Calculated properties

Si(100)-(2×1) with one Si–OH and one Si–H on every dimer (same-side OH ordering along the row), reaction O-H* + SiH(NMe2)3 → O-SiH(NMe2)2* + HNMe2 (first ligand exchange), computational cell spanning 1.18 nm^2 by r²SCAN+rVV10 (remark: not checked against measurements) => binding energy of the reactant to the surface (negative if bound) -0.82 eV, net energy change from isolated reactants to isolated products -1.18 eV, final-state energy with the by-product desorbed, referenced to the isolated reactants (best site found) -1.25 eV, ΔE_rxn from separated reactants to products still adsorbed on the surface -1.60 eV, desorption energy E_des of the gaseous product 0.42 eV
a-In–Ga–Zn–O with cation ratio In:Ga:Zn = 1:3:2, O atom (bonded to 1 In and 3 Ga; 3.75 Å from the defect) at interstitial H (charge -1; as H on metal; nearest metals Zn at 1.7 Å, Zn at 2.1 Å, Ga at 2.5 Å, In at 3.2 Å and Zn at 3.4 Å) by HSE06 on r²SCAN geometries (remark: such values missed their lab check; a learned potential made the glass; usually not the lowest form at this charge) => ¹⁷O NMR quadrupolar coupling parameter C_Q 3.10 MHz